First-principles data

1. rhombohedral CsH$_{3}$ (R3m, no. 160): an optimally tuned hybrid (PBE-based, with a spin-orbit correction) min. direct gap minus E$_{g}$ (optimally tuned hybrid DFT) 0.05 eV
2. monoclinic Rb$_{2}$FeO$_{3}$ (C2/m, no. 12): r²SCAN+U crystal density 3.94 g/cm^3, ΔE vs. competing phases 48 meV atom⁻¹